a-Te$_{59}$Ge$_{30}$Sn$_6$As$_5$
functional: r2SCAN with HSE06's shift
remark: a learned potential made the glass; this method failed a lab check: Tauc gap, between like materials
computed E$_g$ (Tauc): 0.424 eV

TaMnCo (Imma)
functional: r2SCAN+SOC
MAE density: 5.89 MJ/m³
MAE: 0.74 meV per magnetic atom
anisotropy field: 16 T
magnetic hardness parameter κ: 2.94
theoretical (BH)_max: 170 kJ/m³

Fe$_5$Ga$_2$Si (I4/mmm)
functional: r2SCAN+SOC
MAE density: -1.13 MJ/m³
MAE: -0.14 meV per magnetic atom

MnAu$_4$Al (C2/m)
functional: r2SCAN+SOC
orbital moment μ$_L$ of Mn with magnetisation parallel to [301]: 0.004 Bohr magnetons
orbital moment μ$_L$ of Mn for b-axis magnetisation: 0.000 Bohr magnetons

BiHgO2Br (P21/m)
functional: r2SCAN+rVV10
V$_{zz}$ at the Hg nucleus: 21.5 ×10²¹ V/m²
η$_Q$(Hg): 0.29

CrIrSbO$_6$ (P4$_2$nm)
functional: r2SCAN+U
size of the Ir NMR quadrupolar coupling C$_Q$: 558 MHz
highest Ir NQR frequency: 298 MHz

Cs$_2$Hg(CO$_3$)$_2$ (C2/m)
functional: DFT-r2SCAN
V$_{zz}$ at the Hg nucleus: 61.8 ×10²¹ V/m²
η$_Q$(Hg): 0.18

a-Ge$_{0.3333}$O$_{0.6667}$, substitutional Cd impurity at the Ge site
functional: DFT-HSE06
remark: this method missed its lab check; a learned potential made the glass
SD of vertical charge transition level from E$_{VBM}$ across defect sites (q: -1 → 0): 0.23 eV

Pnma BaBr$_2$(100) with an I4/mmm PbF$_4$(001) overlayer
functional: r2SCAN+rVV10
dipole potential step across the interface: 1.33 eV

P63/mmc CuS(0001) on P-4m2 InGaSb2(112) [zincblende (110)]
functional: r2SCAN+rVV10
shortest nearest-neighbour distance across the interface: 2.37 Å

YCrGeO$_5$ (Pbam)
functional: DFT-r2SCAN
antiferromagnetic-to-paramagnetic transition temperature: 34 K
magnon energy bandwidth: 27 meV
maximum magnon velocity: 11 km s⁻¹

Fe2Rh6Ir (C2/m), 193Ir Mössbauer spectrum
functional: DFT-r2SCAN
ΔE$_Q$(Ir): 0.82 mm/s
V$_{zz}$ at the Ir nucleus: 4.95 ×10²¹ V/m²
η$_Q$(Ir): 0.71

Rb2NaAl6F21 (C2), Nd on Na's site
functional: r2SCAN with HSE06 band edges
remark: further charges may be stable; By its imaginary polar vibration the perfect crystal would distort at 0 K, and these numbers are for the undistorted form
number of unpaired electrons outside 4f shells in charge state 0: 2

CsPt(SO4)2 (P-1)
functional: r2SCAN shifted to the HSE06 gap
direct-transition absorption onset at α = 10 × 10⁴ cm⁻¹: 2.07 eV
direct absorption coefficient at 589 nm: 17 per μm

SbO$_2$F (Cc), substitutional vanadium impurity at the Sb site, in equilibrium with the phases into which the crystal would decompose
functional: r2SCAN with HSE06 band edges
defect formation energy with E$_F$ halfway between the VBM and CBM: 0.25 eV

hexagonal Fe₂CeH₆ (P6/mmm)
functional: DFT-r2SCAN
magnetization M: 0.0 Bohr magnetons per atom

Mg$_3$IrZn$_8$ (R3m), 193Ir Mössbauer spectrum
functional: DFT-r2SCAN
ΔE$_Q$(Ir): -0.11 mm/s
V$_{zz}$ at the Ir nucleus: -0.71 ×10²¹ V/m²
η$_Q$(Ir): 0.00

Cr$_2$SiO$_4$ (Fddd)
functional: r2SCAN+SOC
orbital contribution to the Cr magnetic moment with spins oriented along the a axis: -0.012 Bohr magnetons

La$_2$Ni$_3$OsSi$_4$ (P$\bar{4}$m2), 189Os Mössbauer spectrum
functional: DFT-r2SCAN
Os Mössbauer isomer shift with respect to the ¹⁸⁹Ir source: -0.32 mm/s
nuclear quadrupole coupling constant of osmium: -0.19 mm/s

AuGaGe (P6$_3$mc), 197Au Mössbauer spectrum
functional: DFT-r2SCAN
ΔE$_Q$(Au): 4.23 mm/s
V$_{zz}$ at the Au nucleus: 39.9 ×10²¹ V/m²
η$_Q$(Au): 0.00

Cmcm TlI(001) grown on F$\bar{4}$3m ZnSe(110)
functional: r2SCAN+rVV10 with HSE06 band edges
remark: this method missed its lab check
conduction-band edge of TlI above that of ZnSe: -0.59 eV

SrSn$_3$Se$_4$ (Pm)
functional: r2SCAN+SOC
remark: The undoped crystal's own electrons and holes change the coefficient by 10 μV/K or more up to 10¹⁸ per cm³ at 900 K, and the second set's often at heavier doping and lower temperature too. Those values hang on the gap, and on giving electrons and holes the same relaxation time. r2SCAN usually makes a gap too narrow. HSE06 gives these bands a gap of 0.83 eV
intrinsic conductivity normalised by the scattering time τ along the axis of highest σ at room temperature: 2.6e-06 ×10¹⁸ per Ω m s
second-largest eigenvalue of the σ/τ tensor at zero doping and 300 K: 2.2e-06 ×10¹⁸ per Ω m s

Sc$_3$Co$_2$Ru (P4/mmm)
functional: r2SCAN+SOC
MAE density: -0.34 MJ/m³
MAE: -0.099 meV per magnetic atom

CdGa$_4$As$_4$Se (R3m), positive charge carriers (holes)
functional: HSE06+SOC
maximum PF/τ at 600 K with a Seebeck coefficient of at least 100 μV/K in magnitude: 14 ×10¹⁰ W/(m K² s)